DFT results

Calculations on the substitutional-interstitial Ti-H pair (Ti on the Cu site) in cubic Cu (copper) (space group Fm-3m, No. 225) (cell with 108 lattice sites, defect–defect distance 3.15 Å, 3 bridging host atoms, H 6-fold coordinated to Cu) with r2SCAN yield a d_min(H-Cu) of 1.83 Å.